Calculated properties

Task: estimate the r²SCAN+SOC result for HfTi2NbN4 (space group C2/m).
Answer: density of states within about 0.2 eV of the Fermi level 0.369 states/eV per atom

Q: What does PBE give for the (0 0 1) surface of Ta2TiC3 (space group Immm) (18.8 Å film)?
A: The density of states within about 0.2 eV of the Fermi level is 0.322 states/eV per atom.

Task: estimate the PBEsol result for the (1 0 0) surface of Hf4AgCu (space group C2/m) (17.0 Å film).
Answer: density of states within about 0.2 eV of the Fermi level 1.161 states/eV per atom

Task: estimate the PBE result for the (0 1 0) surface of ordered Hf0.8Zr0.2N (space group Immm) (4.5 Å film) (remark: doubtful).
Answer: density of states within about 0.2 eV of the Fermi level 0.467 states/eV per atom

Task: estimate the r2SCAN result for the (010) surface of HfZrN2 (space group C2/m) (8.1 Å film) (remark: doubtful).
Answer: density of states within about 0.2 eV of the Fermi level 0.584 states/eV per atom

Task: estimate the LDA result for the (1 1 0) surface of CoNiSi2 (space group Pmm2) (6.5 Å film).
Answer: density of states within about 0.2 eV of the Fermi level 0.601 states/eV per atom and largest spin moment on one atom 0.001 μB

Task: estimate the PBEsol result for TiPdSi2 (space group Pmn21).
Answer: density of states within about 0.2 eV of the Fermi level 0.409 states/eV per atom

Task: estimate the PBE result for the (1 1 0) surface of fcc Au (10.1 Å film).
Answer: density of states within about 0.2 eV of the Fermi level 0.324 states/eV per atom